First-principles data

crystal	symmetry	case	functional	remark	result
amorphous oxide with a metal composition of In:Ga:Zn = 1:1:4	-	In atom (bonded to 5 O; 3.73 Å from the defect) at an O vacancy holding one H (charge -1; as H on metal; the missing O was bonded to 1 In, 1 Ga and 1 Zn; nearest metals Ga at 2.0 Å, In at 2.1 Å, Zn at 2.4 Å, In at 3.2 Å and Zn at 3.5 Å)	r2SCAN	such values missed their lab check, which had only other elements; a learned potential made the glass; it may ionize in a larger cell; metals trap two of the electrons, and in HSE06 such forms are almost never as stable as charge +1; the sign means little, as η is near 1	quadrupole coupling constant C_Q of ¹¹⁵In 195 MHz; quadrupolar asymmetry 0.94
vanadium(III) nitride	P-6m2, hexagonal	Cu impurity, chemical potentials bounded by the elemental phases or spontaneous vacancy formation, competing compounds not considered	optB86b-vdW on r2SCAN geometries	not checked against measurements	Q_int (equilibrium, V-rich, from the most stable site) 6.86 eV; Q_int (equilibrium, N-rich, from the most stable site) 9.60 eV